{"compound": "In2GaAlO6", "space_group": "P-6m2", "method": "WC", "remark": "doubtful: it includes the strain energy of another functional's geometry", "heat of formation [eV atom⁻¹]": -2.04}
{"compound": "Sr2HfNbO6", "space_group": "P4/mmm, No. 123", "method": "rSCAN", "heat of formation [eV atom⁻¹]": -3.36}